Computed values

Within PET-MAD-S 1.6 (machine-learned potential), Al2PAs (R3m) (remark: without LO-TO splitting) is found to have a highest phonon wavenumber at q = 0 (without LO–TO splitting) of 413 cm⁻¹.